crystal	space group	system	theory	lowest principal plasma energy [eV]	optical transmission window width above the lowest-energy plasmon [eV]	power reflection coefficient at 633 nm [%]	negative of the ratio of the real to the imaginary part of the permittivity at 633 nm	lightness L*	red–green coordinate a*
LiMgPtGe	F-43m, cubic	wavelength: 633, thickness: 10	PBEsol	6.26	0.00	22	0.00	58	-4